Calculated properties

| compound | symmetry | system | functional | result |
|---|---|---|---|---|
| BaCuP | P63/mmc | (10-11) surface plane | r2SCAN+rVV10 | surface energy per unit area 1.0 J/m^2 |
| HfO2: polar orthorhombic HfO2 with 1 N and 3 H added, and 1 O removed, in charge state −1, structure 2386d2 | - | - | Our DFT code (PBEsol) | energy referenced to the starting point -0.97 eV |
| Lu2CI2 | R-3m | - | optB86b-vdW | calculated band gap 0.3 eV |
| eta-Hf3N2 | - | - | r2SCAN | density ρ 13.50 g/cm3; formation energy ΔEcp relative to the most competing phases -28 meV atom⁻¹; atomization energy per atom 7.34 eV/atom; density of states at the Fermi level 0.25 per eV per atom |
| SnS–SnSe alloy (50% SnSe) doped with K to 10^19.3 cm⁻³ and grown at 625 °C at anion share 0.7 | - | - | VASP (PBEsol with hybrid band edges) | log10 of the free hole concentration p in cm⁻³ 19.43; log₁₀(compensating charge density/cm⁻³) 15.29; log10 of the solubility limit in cm⁻³ 20.09; dopant supersaturation -0.283 eV |
| LaAuSb | P63/mmc | - | HSE06 | calculated band gap 0.0 eV |
| MgGaCl3 | R-3 | (01-18) surface plane | r2SCAN+rVV10 | surface energy per unit area 0.2 J/m^2 |
| 0.8-µm-thick Al3GaP4 layer doped at 1 × 10¹⁵ cm⁻³ | - | - | VASP (PBE) | reverse breakdown voltage VBR 44.3 V; e⁻ drift velocity at breakdown 0.727 10⁷ cm/s; electric field at αp = 10⁴ cm⁻¹ 0.573 MV/cm |